Calculated properties

- freestanding (100)-oriented Hf₀.₅Zr₀.₅O₂ thin film 6 cation layers thick, cut from the ferroelectric orthorhombic Pca2_1 phase, P ∥ c, alternating Hf/Zr planes, 1×2 supercell, unpassivated, 1 Ba_Hf + 1 V_O per 51 Å² cell, dopants in the subsurface cation layer of the face with the lower pre-doping vacuum level: one-shot HSE06 on r2SCAN+rVV10 orbitals and geometries (remark: not checked against measurements; includes a lasting rearrangement of the host) doping energy per Ba atom, rock-salt BaO source and m-HfO₂ sink 0.721 eV per Ba